nickel pyroarsenate (Ni2As2O7) (C2/m), at 15 GPa by HSE (remark: without LO-TO splitting) -> highest Γ-point phonon frequency 1134 cm^-1
YAlCO (P63mc) by HSE (remark: without LO-TO splitting) -> highest Γ-point phonon frequency 803 cm^-1